an extra Co atom in amorphous SiO2 of ordinary density, built by bond switching, charge +3, mean over cells' lowest sites; r2SCAN meta-GGA (remark: this method missed its lab check; the glass is a bond-switching model; charge or spin leaves the guest in some cells); nearest-neighbour distance from Co 1.84 Å
Ta (Im-3m), cobalt replacing tantalum at the 71-degree mixed (1/2)⟨111⟩ dislocation, b = 1/2⟨111⟩, line direction ⟨111⟩, slip plane (110), defect spacing of 8.5 Å along the line; DFT (PBEsol); shortest interatomic distance to Co at the core 2.43 Å; q_Löwdin(Co) at the dislocation core 0.41 e; distance r from the core center, most stable site 1.5 Å; percentage excess in Voronoi volume at its preferred site in the pristine core -4.4 %